Computed values

1. amorphous InZnO_x (In/Zn = 5/1), In atom (bonded to 5 O at 2.07 to 2.20 Å), sample 3, generated by quenching, no defect introduced: HSE06 on r2SCAN geometries (remark: such values missed their lab check, which had only other elements; a learned potential made the glass; the sign means little, as η is near 1) ¹¹⁵In nuclear quadrupole coupling constant (C_Q) -138 MHz
2. amorphous In-Zn oxide (In:Zn = 1:2), In atom (bonded to 6 O at 2.18 to 2.29 Å), defect-free, quenched sample 6: HSE06 on r2SCAN geometries (remark: such values missed their lab check, which had only other elements; a learned potential made the glass) ¹¹⁵In nuclear quadrupole coupling constant (C_Q) -158 MHz
3. amorphous In-Ga-Zn oxide (In:Ga:Zn = 10:1:1), In atom (bonded to 5 O at 2.06 to 2.25 Å), defect-free, quenched sample 6: r²SCAN (remark: such values missed their lab check, which had only other elements; a learned potential made the glass) ¹¹⁵In nuclear quadrupole coupling constant (C_Q) -222 MHz, asymmetry parameter η of the electric field gradient tensor 0.75
4. amorphous 3:1:2 indium-gallium-zinc oxide, In atom (with a share of the trapped electrons; neighbours O at 2.15, 2.17 and 2.41 Å; nearest metal Zn at 2.99 Å; 1.99 Å from the defect) at an O vacancy holding one H (charge -1; as H on metal; the missing O was bonded to 1 In and 3 Zn; nearest metals Zn at 1.7 Å, Zn at 1.9 Å, In at 2.0 Å, Zn at 2.1 Å and Zn at 3.3 Å): r²SCAN (remark: such values missed their lab check, which had only other elements; a learned potential made the glass; it may ionize in a larger cell; metals trap two of the electrons, and in HSE06 such forms are almost never as stable as charge +1; the sign means little, as η is near 1) ¹¹⁵In nuclear quadrupole coupling constant (C_Q) 271 MHz, asymmetry parameter η of the electric field gradient tensor 0.87